Computed values

| crystal | space group | case | theory | remark | surface energy [J/m2] |
|---|---|---|---|---|---|
| Pt$_2$Si$_2$Y | P4/nmm | (100) facet, 8.4 Å thick | rev-vdW-DF2 | doubtful: it includes the strain energy of another functional's geometry | 1.54 |